First-principles data

Task: estimate the DFT-PBEsol result for Ti6CO2 [Pnnm] (remark: without LO-TO splitting).
Answer: ω_max(Γ) 686 cm⁻¹

Task: estimate the r²SCAN+SOC result for the (100) surface of CeRu4Sn6 [I-42m] (10.3 Å film) (remark: doubtful: it includes the strain energy of another functional's geometry).
Answer: surface energy per unit area 1.78 J/m2

Task: estimate the PET-MAD-S 1.6 (machine-learned potential) result for Hg2SnSiP4 [Ama2].
Answer: V/N 23.3 Å^3/atom

Q: What does DFT-PBEsol give for the (11-20) surface of WRuB4 [P-6m2] (7.3 Å film)?
A: The surface energy per unit area is 3.46 J/m2.